α-cristobalite SiO₂(101) slab bearing 4.9 single silanols (≡Si-OH) per square nanometer of surface, band of the rock of CH3 bonded to C (mixed with the antisymmetric Hf-O stretch of O bonded to C and Hf; the 4th highest in wavenumber of 5 such; one mode per cell) at the reacting site after the step O-H* + Hf(OiPr)4 → O-Hf(OiPr)3* + iPrOH, 1.6 nm² cell by GGA-PBEsol (remark: such values missed their lab check in r2SCAN+rVV10; another conformer than in r2SCAN+rVV10; the product may have lower forms) -> harmonic frequency 533 cm⁻¹